Computed values

HSE06 hybrid DFT predicts that neutral silicon on the tungsten site (Si_W) in Ti2WSi2C5 in R3m, No. 160 (40 atoms/cell) (remark: doubtful: the average over energy may be far from the value at the Fermi level itself, and can even change the other way) has a density of states within about 0.4 eV of the Fermi energy of 0.154 states/eV per atom.
r²SCAN+rVV10 gives the (110) surface plane of LuYS3 in Cmcm, No. 63 (7.1 Å thick layer) a calculated E_gap of 1.58 eV.
DFT-LDA gives Mn4ZrCaSi4 in P4/mmm, No. 123 (remark: doubtful: the average over energy may be far from the value at the Fermi level itself, and can even change the other way) a spin polarization around the Fermi energy of -7.66 %.
GGA-PBEsol predicts that a neutral silver-site vacancy (V_Ag) in CuAgBa2Te2F2 in P-4m2, No. 115 (pure-element reservoirs, 32-atom supercell) has an E_f of 0.14 eV.
rMS-RPBEl gives Ba2HfNbO6 in Fm-3m a volume per atom of 14.3 Å³ per atom.
MACE-MPA-0 (machine-learned potential) predicts that silver replacing gold (Ag_Au) (7-fold site) in Au2ScYGe2 in P3m1, No. 156 (1 in every 8 substituted) has a ΔE_sub of 0.69 eV.
r2SCAN meta-GGA predicts that the (110) surface plane of Cu8Au in I4/mmm, No. 139 (10.9 Å thick layer) (remark: doubtful) has a density of states within about 0.2 eV of the Fermi energy of 0.340 states/eV per atom.
HSE06 hybrid DFT predicts that niobium replacing molybdenum (Nb_Mo) in A15 Mo3Ge (1 in every 24 substituted) has a ΔE_sub of -0.65 eV.
r2SCAN meta-GGA gives Ga2InSb3 in C2, No. 5 a density of states within about 0.4 eV of the Fermi energy of 0.351 states/eV per atom.
HSE12s gives the (110) surface plane of GaCuLaCa in F-43m, No. 216 (10.2 Å thick layer) (remark: doubtful: it includes the strain energy of another functional's geometry) a surface energy γ of 0.79 J/m².
HSE06 hybrid DFT gives lead replacing sodium (Pb_Na) in NaBGeO4 in I-4, No. 82 (1 in every 8 substituted) a calculated maximum gap around the Fermi energy of 5.253 eV and a calculated energy gap between occupied and unoccupied states of 0.000 eV.
GGA-PBEsol gives the (11-20) surface plane of InCuAg4 in P3m1, No. 156 (7.3 Å thick layer) a density of states within about 0.2 eV of the Fermi energy of 0.370 states/eV per atom.